Ga5AlP5As in Cm, no. 8, (001) biaxial strain, ε = +0.5% by DFT (LDA) → volume 20.4 Å³ per atom